Task: estimate the BEEF-vdW result for the Hf_Mo defect in beta-MoSi2 (1/9 substitution).
Answer: substitution energy 0.31 eV

Q: What does hybrid DFT (HSE06) give for a sheet of WReS4 [Pmmn] (N = 3 layers)?
A: The density of states within about 0.2 eV of the Fermi level is 0.354 states/eV per atom.

Q: What does BEEF-vdW give for the Y2IrIn(110) surface [P4/mmm] (4.9 Å thick layer)?
A: The density of states within about 0.2 eV of the Fermi level is 0.660 states/eV per atom.

Q: What does DFT (PBEsol) give for VMoAs4 [Cm]?
A: The lowest optical phonon at the zone centre (negative if imaginary) is 131.7 cm⁻¹.

Task: estimate the DFT (r2SCAN) result for a vanadium-for-copper substitution in rhombohedral β-CuCNS (25% V-doped) (remark: doubtful).
Answer: largest spin moment on one atom 2.331 μB

Q: What does DFT (r2SCAN) give for Hg substituting for Ag in NaAg3TiTe4 [P-43m] (1 in 12)?
A: The mean distance from the doped site to its 4 nearest neighbours is 2.865 Å and the change in volume per atom is 1.143 %.

Q: What does DFT-LDA give for the Nb_Sn defect (site 2 of 3) in HfSn3S8 [Pm] (1/6 substitution) (remark: doubtful: it includes the strain energy of another functional's geometry)?
A: The substitution energy is -2.23 eV.

Task: estimate the SG4 result for the (100) surface of Ti5Cr [Cmmm] (8.9 Å film) (remark: doubtful: it includes the strain energy of another functional's geometry).
Answer: surface energy 2.08 J/m2

Task: estimate the HSE03 result for the (10-10) surface of Sc4PtNi2Au [R-3m] (3.9 Å film).
Answer: computed band gap 0.00 eV

Task: estimate the HSE12s result for the PbCO2Cl(110) surface [C2/m] (8.3 Å thick layer).
Answer: computed band gap 4.62 eV

Q: What does PET-MAD-S 1.6 (machine-learned potential) give for the As_N defect (site 1 of 2) in Nb3CN2 [P21] (1/8 substitution)?
A: The substitution energy is 4.42 eV.

Q: What does DFT (r2SCAN) give for AgCuIn2Bi2 [F222]?
A: The lattice constant a is 5.623 Å, the lattice constant b is 9.857 Å, the lattice constant c is 10.23 Å, the density is 9.591 g/cm³, the mean distance to the nearest neighbour is 2.941 Å and the shortest distance between two atoms is 2.812 Å.

Task: estimate the DFT (PBEsol) result for a neutral Zn vacancy (site 5 of 7) in CdZn7S6Se2 [P1] (32-atom cell) (remark: doubtful: the moment doesn't fit the electron count, so bands are partly filled on this k-mesh).
Answer: net spin moment of the cell 0.584 μB and largest spin moment on one atom 0.136 μB

Task: estimate the DFT-LDA result for a (10-10) film of Sr2NiCu (approximately 7 Å thick, indexed in the ordered unit cell, with Ag on the outermost Cu sites) (remark: doubtful).
Answer: density of states within about 0.2 eV of the Fermi level 0.734 states/eV per atom

Task: estimate the MACE-MPA-0 (machine-learned potential) result for Bi8O8TeS3 [C2/m].
Answer: shear modulus (Hill average) 25.59 GPa, Young's modulus (Hill average) 68.65 GPa, highest zone-centre vibration of the computed cell 516.9 cm⁻¹, energy of mixing from Bi2O2S and Bi2O2Te in the Pnnm structure 14.51 meV/atom, Poisson's ratio (Hill average) 0.341 and longitudinal speed of sound in a polycrystal 3.445 km/s

Q: What does DFT (r2SCAN) give for Zr substituting for Mg in Mg2Si [Fm-3m] (2.5% Zr)?
A: The lattice constant a is 6.340 Å, the mean distance from the doped site to its 4 nearest neighbours is 2.701 Å and the change in volume per atom is 0.078 %.